Calculated properties

Si in Fd3̄m, cubic, zinc interstitial at the extrinsic Frank partial, Burgers vector 1/3⟨111⟩, line along ⟨110⟩, fault plane (111), core structure: 5/7 ring, with every atom fourfold, one defect per 15.4 Å of line; r²SCAN (remark: this method missed its lab check); binding energy to the dislocation (positive = attractive) at a Fermi level 0.16 eV above the VBM 1.11 eV; binding energy to the dislocation (positive = attractive) at a Fermi level 0.42 eV above the VBM 1.35 eV
SiC in P63mc, Ga on Si's site at the C core of the basal 90° Shockley partial, 4H polytype, Burgers vector 1/3⟨1-100⟩, line along ⟨11-20⟩, glide plane (0001), core structure: glide set, with the double-period reconstruction, one defect per 12.3 Å of line; r²SCAN (remark: this method missed its lab check in Si); Eb to the dislocation (q = -1, Eb > 0 attractive) 0.50 eV; Eb to the dislocation (q = 0, Eb > 0 attractive) 0.72 eV